First-principles data

Q: What does r2SCAN give for LaAl₃O₆ (C2/m, #12)?
A: The ΔHf is -3.37 eV/atom.

Task: estimate the PBEsol result for Li6Pd2H7 (Fm-3m).
Answer: ΔHf -0.41 eV/atom

Task: estimate the r2SCAN result for Li₂PtSi₃ (P6₃/mmc, #194).
Answer: ΔHf -0.53 eV/atom

Task: estimate the r2SCAN result for NaSiAsTe (Pca2₁, #29).
Answer: ΔHf -0.49 eV/atom

Task: estimate the r2SCAN+rVV10 result for TlBiSe₂ (R3̄m, #166).
Answer: ΔHf -0.51 eV/atom

Task: estimate the r2SCAN+rVV10 result for K2In2BiSb (P4/nmm).
Answer: ΔHf -0.39 eV/atom

Task: estimate the r2SCAN result for Ca₂Y₄Zn₃ (I4/mmm, #139).
Answer: ΔHf -0.23 eV/atom

Task: estimate the r2SCAN+rVV10 result for BiMgSeI3 (P3m1).
Answer: ΔHf -0.85 eV/atom